compound & space group & case & functional & remark & substitution energy [eV] \\
\hline
Ni3FeB4 & Pm, no. 6 & Co(Fe), 1 in 4 & DFT-PBEsol & - & 0.11 \\
Sc2Ge2Te5 & P-3m1, no. 164 & S(Te) (next to 6 Ge), 1 in 20 & r2SCAN+rVV10 & doubtful: the reference from which the result counts may be unsound & -0.13 \\
MoNbZr2N4 & Pmm2, no. 25 & Pb(Nb), 1 in 4 & r2SCAN+rVV10 & - & 4.33 \\
GeSi5N8 & I-4, no. 82 & B(Si) (site 2 of 2), 1 in 20 & MACE-MPA-0 (machine-learned potential) & - & 2.44 \\
MoWTaP3 & P3m1, no. 156 & S(P) (next to 3 Ta and 3 W), 1 in 12 & DFT-PBEsol & doubtful: it includes the strain energy of another functional's geometry & 0.46 \\
Al2GaP2As & P3m1, no. 156 & Hg(Al) (next to 3 As and 1 P), 1 in 8 & PBE+D3 & doubtful: the cell isn't fully relaxed & 2.03 \\
Mo3WN4 & P-6m2, no. 187 & O(N) (next to 3 Mo and 3 W), 1 in 16 & DFT-PBE & doubtful: it includes the strain energy of another functional's geometry & -0.01 \\
Ti2NbN3 & I4/mmm & Sn substituting for Nb, 1 in 5 & DFT-PBEsol & - & 5.22 \\
BiCdCaF & P4/nmm, no. 129 & Se(Bi), 1 in 8 & DFT-r2SCAN & - & -1.25 \\
AlGa2Li2Ge & P1, no. 1 & Zn(Ga) (site 3 of 4), 1 in 8 & DFT-PBEsol & - & 0.34 \\
WNbCN & Pmm2, no. 25 & Zr(W), under -4.5% of biaxial strain in the (010) plane (on the ordered crystal's own axes), 1 in 8 & SevenNet-0 (machine-learned potential) & - & -1.75 \\
Al5InN6 & Cm, no. 8 & Ga(Al) (site 4 of 5), 1 in 10 & PET-OMat-S (machine-learned potential) & - & 1.77 \\
GaAlAs2 & Pmn21 & Si substituting for Al, 1 in 8 & DFT-PBE & - & 1.73 \\
YAuCu4 & F-43m & Sc substituting for Y, 1 in 4 & DFT-PBE & - & 0.19 \\
TiGe3Si2N8 & Pm, no. 6 & S(N) (site 2 of 8), 1 in 24 & PBE+rVV10L & doubtful: it includes the strain energy of another functional's geometry & 2.30 \\
CdZnGeSiO6 & R3, no. 146 & Al(Cd), 1 in 4 & DFT-PBEsol & - & -1.77 \\
NiPdGeSi & P21, no. 4 & Pt(Ni), 1 in 8 & PET-OMat-S (machine-learned potential) & - & -0.26 \\
Ca2AsCl & P3m1, no. 156 & Se(Cl), 1 in 9 & LAK & doubtful: it includes the strain energy of another functional's geometry & 2.09 \\
WHfCN & P3m1, no. 156 & Zr(Hf), 1 in 9 & PW91 & doubtful: it includes the strain energy of another functional's geometry & 0.08 \\
YGa4InN6 & P3m1, no. 156 & O(N) (site 3 of 6), 1 in 18 & MACE-MPA-0+D3(BJ) (machine-learned potential) & - & -2.01 \\
SnSrF4 & R-3m, no. 166 & S(F) (next to 3 Sn and 1 Sr), 1 in 16 & SevenNet-0 (machine-learned potential) & - & 3.71 \\
Al4CuRh & I422, no. 97 & Sn(Al), 1 in 16 & DFT-PBE & - & 0.62 \\
Sn2Si3Ge5 & Cm, no. 8 & In(Sn) (site 2 of 2), 1 in 6 & DFT (LDA) & - & 0.30 \\
AlMg & R-3m, no. 166 & In(Al), 1 in 16 & MACE-MPA-0 (machine-learned potential) & - & -0.09 \\
PtSSe & P3m1 & Al substituting for Pt (next to 6 Se), 1 in 8 & SevenNet-l3i5+D3(BJ) (machine-learned potential) & - & -1.17 \\
C15 NbCr2 & Fd-3m & W substituting for Nb, 1 in 8 & DFT-r2SCAN & - & 0.48 \\
SiC (silicon carbide) & Pmm2, no. 25 & N(C) (next to 4 C), under +2.4% of biaxial strain in the (010) plane, 1 in 16 & DFT-PBE & - & 1.80 \\
BN (boron nitride) & P-6m2, no. 187 & C(N) (site 2 of 2), 1 in 18 & r2SCAN+rVV10 & doubtful: it includes the strain energy of another functional's geometry & 4.46 \\
GeSi2N4 & Cc, no. 9 & Ga(Ge), 1 in 4 & SCAN & doubtful: it includes the strain energy of another functional's geometry & 0.75 \\
PtSrAs & P63/mmc, no. 194 & Pb(As), 1 in 8 & DFT-PBE & doubtful & 1.66 \\
Au5Sb & R32, no. 155 & Si(Sb), 1 in 4 & DFT-PBEsol & doubtful & 0.05 \\
Al4CuRu & I422, no. 97 & Si(Al), 1 in 16 & PET-OMat-S (machine-learned potential) & - & 0.30 \\